compound; symmetry; method; magnetization M [μB per atom]
Ag2AuCl5; P-1; r2SCAN; 0.00